First-principles data

## monoclinic W2MoSi6 in C2/m, -4.5% biaxial strain in the (001) plane, other dimensions held
DFT-PBEsol results
density of electronic states g(E) within roughly 0.2 eV on either side of the Fermi level: 0.091 states/eV per atom

## hexagonal Mg2Bi in P6/mmm
DFT-r2SCAN results
density of electronic states g(E) within roughly 0.2 eV on either side of the Fermi level: 0.468 states/eV per atom
mean Fermi speed: 9.857 10⁵ m/s

## B2 TiRu in Pm-3m, -1.6% biaxial strain in the (110) plane
DFT-PBEsol results
density of electronic states g(E) within roughly 0.2 eV on either side of the Fermi level: 0.267 states/eV per atom
mean Fermi speed: 6.791 10⁵ m/s
elastic strain energy: 9.644 meV atom⁻¹
mean biaxial stress (tension positive): -6.974 GPa

## monoclinic PtNi3GeSi3 in Pm, +1% biaxial strain in the (010) plane
DFT-PBE results
density of electronic states g(E) within roughly 0.2 eV on either side of the Fermi level: 0.321 states/eV per atom
elastic strain energy: 1.589 meV atom⁻¹
mean biaxial stress (tension positive): 1.895 GPa

## orthorhombic FeVAs2 in Pmn2_1
LDA (VWN) results
density of electronic states g(E) within roughly 0.2 eV on either side of the Fermi level: 0.966 states/eV per atom
spin polarization near E_F: 5.53 %
maximum spin magnetic moment on a single atom: 1.570 μ_B

## rhombohedral MnSnSe3 in R3
DFT-PBE results
density of electronic states g(E) within roughly 0.2 eV on either side of the Fermi level: 0.406 states/eV per atom
spin polarization near E_F: 10.66 %
maximum spin magnetic moment on a single atom: 3.895 μ_B

## orthorhombic In3GaSb3As in Amm2
DFT-PBE results
remark: doubtful
density of electronic states g(E) within roughly 0.2 eV on either side of the Fermi level: 0.090 states/eV per atom

## monoclinic CoAu2Cu in C2/m, at 12 GPa
SCAN results
density of electronic states g(E) within roughly 0.2 eV on either side of the Fermi level: 0.438 states/eV per atom
mean Fermi speed: 5.979 10⁵ m/s
spin polarization near E_F: -41.87 %
maximum spin magnetic moment on a single atom: 1.776 μ_B

## Ba2IrO4 in I4/mmm, -1.5% uniaxial strain along [100]
DFT (LDA) results
density of electronic states g(E) within roughly 0.2 eV on either side of the Fermi level: 0.468 states/eV per atom
elastic strain energy: 1.898 meV atom⁻¹
axial stress under uniaxial loading (tensile positive): -2.843 GPa

## cubic LaAl2 in Fd-3m, on the lattice of CaAl2
DFT-PBEsol results
density of electronic states g(E) within roughly 0.2 eV on either side of the Fermi level: 0.621 states/eV per atom

## rhombohedral MnPd in R-3m
PW91 results
remark: not the ground state
density of electronic states g(E) within roughly 0.2 eV on either side of the Fermi level: 0.701 states/eV per atom
mean Fermi speed: 5.098 10⁵ m/s
spin polarization near E_F: -56.75 %
maximum spin magnetic moment on a single atom: 4.028 μ_B
observed: MnPd (CuAuI type, P4/mmm): ordered moment 4.4 μB (for Mn, 298 K, neutron diffraction)

## orthorhombic PtNiS2 in Pmmm, +3% biaxial strain in the (001) plane, other dimensions held
DFT-PBE results
remark: doubtful
density of electronic states g(E) within roughly 0.2 eV on either side of the Fermi level: 0.266 states/eV per atom
mean Fermi speed: 2.158 10⁵ m/s

## trigonal Pt2Se3Te in P3m1, -2.4% biaxial strain in the (0001) plane, other dimensions held
rev-vdW-DF2 results
density of electronic states g(E) within roughly 0.2 eV on either side of the Fermi level: 0.532 states/eV per atom
elastic strain energy: 11.99 meV atom⁻¹
mean biaxial stress (tension positive): -3.804 GPa

## Fe4Pd2AlBi in R3m
DFT-PBE results
density of electronic states g(E) within roughly 0.2 eV on either side of the Fermi level: 0.629 states/eV per atom
spin polarization near E_F: -38.51 %
maximum spin magnetic moment on a single atom: 2.871 μ_B

## AgCu5Sn2 in Amm2
RPBE results
density of electronic states g(E) within roughly 0.2 eV on either side of the Fermi level: 0.269 states/eV per atom

## trigonal InAl3N3As in P3m1, on the lattice of InGa3N3As
DFT-PBE results
density of electronic states g(E) within roughly 0.2 eV on either side of the Fermi level: 0.113 states/eV per atom

## orthorhombic TiCoNi2Al2 in Amm2, +1.6% uniaxial strain along [010], other dimensions held
DFT (LDA) results
density of electronic states g(E) within roughly 0.2 eV on either side of the Fermi level: 0.662 states/eV per atom

## trigonal HfZrNbN3 in P3m1
DFT-PBEsol results
density of electronic states g(E) within roughly 0.2 eV on either side of the Fermi level: 0.344 states/eV per atom

## B2 CoFe in Pm-3m
DFT-PBE results
density of electronic states g(E) within roughly 0.2 eV on either side of the Fermi level: 0.646 states/eV per atom
mean Fermi speed: 4.163 10⁵ m/s
spin polarization near E_F: -52.71 %
maximum spin magnetic moment on a single atom: 2.821 μ_B
observed: ordered moment 2.9 μB (for Fe)

## orthorhombic FeNiB2 in Pmn2_1, -1% biaxial strain in the (001) plane
DFT-PBEsol results
remark: doubtful
density of electronic states g(E) within roughly 0.2 eV on either side of the Fermi level: 0.274 states/eV per atom

## tetragonal MgZn5Sb4 in P-42m, at 4.5 GPa
DFT (LDA) results
remark: doubtful
density of electronic states g(E) within roughly 0.2 eV on either side of the Fermi level: 0.176 states/eV per atom

## NbMoTe4, sheet, +2% biaxial strain in its plane
DFT (LDA) results
density of electronic states g(E) within roughly 0.2 eV on either side of the Fermi level: 0.781 states/eV per atom

## orthorhombic CrNb2CN2 in Immm, +2.4% biaxial strain in the (001) plane
DFT-PBEsol results
density of electronic states g(E) within roughly 0.2 eV on either side of the Fermi level: 0.531 states/eV per atom
spin polarization near E_F: 15.59 %
maximum spin magnetic moment on a single atom: 1.905 μ_B
elastic strain energy: 20.48 meV atom⁻¹
mean biaxial stress (tension positive): 13.24 GPa

## monoclinic Co2Ni2GeSi3 in Pm, -1.5% biaxial strain in the (001) plane
PW91 results
density of electronic states g(E) within roughly 0.2 eV on either side of the Fermi level: 0.372 states/eV per atom